According to PBEsol+D3(BJ), ordered Sn$_{0.5}$Si$_{0.5}$O$_2$ (F$\bar{4}$3m) (remark: doubtful: it includes the strain energy of another functional's geometry) has a mixing energy relative to SiO$_2$ and SnO$_2$ in the Fd$\bar{3}$m structure of 20.25 meV per atom.